Computed values

[DFT (LDA)] Al2GaAs2Sb [P1], neutral point defect Ga(As) (site 2 of 4), cell size N_atoms = 48: calculated E_gap (HOMO-LUMO) = 0.000 eV
[DFT (PBEsol)] BiIn2Ti5 [I4/mmm] (remark: without LO-TO splitting): highest optical phonon frequency at Γ = 245 1/cm
[DFT (r2SCAN)] HgSb2Se2Cl2 [C2/m]: heat of formation = -0.50 eV atom⁻¹
[DFT (PBEsol)] Pt2YbB [P6_222] (remark: doubtful: the average over energy may be far from the value at the Fermi level itself, and can even change the other way): mean density of states in a window of roughly ±0.4 eV centred on E_F = 4.072 states/eV per atom
[DFT (PBEsol)] Al3Ga2InSbP5 [R3]: calculated band gap = 1.09 eV
[vdW-DF3-opt1] ZnMgTe2 [Pmn2_1] (remark: doubtful: it includes the strain energy of another functional's geometry): heat of formation = -0.62 eV atom⁻¹
[DFT (r2SCAN)] Al3Ga3In2P8 [Pm], point defect Pb(Al) (site 2 of 3), 1 of 6 replaced: substitution energy = 2.63 eV
[DFT (PBEsol)] Al4CuPdCa2 [Amm2], (010) surface, 6.2 Å thick: work function φ = 3.68 eV
[HISS] Al3Cu4 [R3m]: calculated band gap = 0.00 eV; vs experiment: Al3Cu4 (monoclinic): band gap = 0 eV (metallic, no gap)
[DFT (r2SCAN)] Nb3Si5C8 [P3m1], N substituting for C (site 4 of 8), 12.5% N: mean density of states in a window of roughly ±0.4 eV centred on E_F = 0.397 states/eV per atom
[optPBE-vdW] Ag3AuSn4Sb4 [Pc]: calculated band gap = 0.00 eV
[MS1] InAgSTe [Cc], (010) surface, 13.0 Å thick: valence band maximum below the vacuum level = 5.55 eV
[PET-OMAD-S (machine-learned potential)] Ti2ZnN [P63/mmc], W substituting for Ti, 1 in 16: substitution energy = 2.04 eV
[PBEsol+DMFT] NiHf3Ge2 [Pnma], (100) surface, 10.6 Å thick: largest long-lived d-shell local moment in the paramagnetic state = 0.054 μB, maximum equal-time d-shell moment = 1.036 μB, ratio of the quasiparticle effective mass to the band mass = 1.044
[DFT (LDA)] Sn2ZrS2Se4 [Cm], sheet, thickness 1 layer: CBM depth below vacuum = 5.81 eV
[DFT (r2SCAN)] Ir3Zn [P-6m2], (11-20) surface, 4.1 Å film: mean density of states in a window of roughly ±0.2 eV centred on E_F = 1.333 states/eV per atom